Simulation summary

PbVO(PO4) [P-1, #2] by HSE06 => calculated band gap 2.94 eV
K3In(IO3)6 [P-1, #2] by r2SCAN => calculated band gap 3.80 eV
Zn4MnO5 [Cm, #8] by HSE06 => calculated band gap 1.91 eV
La15Y4Mg [P4/mmm, #123] by r2SCAN => calculated band gap 0.00 eV
gallium monochloride (GaCl) [C2/m, #12] by HSE06 => calculated band gap 1.26 eV
LaCo4Cu [P-6m2, #187] by HSE06 => calculated band gap 0.00 eV
Sc6SnSe3S2 [C2/m, #12] by HSE06 => calculated band gap 0.00 eV
Ba4Mn3PuO12 [C2/m, #12] by r2SCAN+U => calculated band gap 1.60 eV
CrSnS2 [Cm, #8] by r2SCAN+rVV10 => calculated band gap 0.00 eV
BaSnSiSe4 [P21/m] by HSE06 => calculated band gap 2.48 eV
Ba2Ni(BO3)2 [C2/m, #12] by HSE06 => calculated band gap 5.17 eV
RbCeNbO5 [C2/c, #15] by HSE06 => calculated band gap 3.94 eV
Eu3Ir2H12 [P-3m1, #164] by HSE06 => calculated band gap 1.89 eV
HgGaSeCl [P3m1, #156] by r2SCAN+rVV10 => calculated band gap 1.40 eV
Rb3Sc3NpS8 [R-3m, #166] by HSE06 => calculated band gap 2.82 eV
K5ReO6 [C2/m] by HSE06 => calculated band gap 3.82 eV